Calculated properties

* AuIn2 (space group Fm-3m): HISS N(E) within ~0.2 eV of EF 0.293 states/eV per atom, avg. Fermi velocity vF 14.28 10⁵ m/s
* rhombohedral YCr2AlO6 (space group R3), R3 ordering, 12% unlike pairs: hybrid DFT (HSE06) (remark: not the ground state) maximum site-projected spin moment 2.629 μB, energy relative to the R3 ordering with 100% unlike pairs -2.882 meV atom⁻¹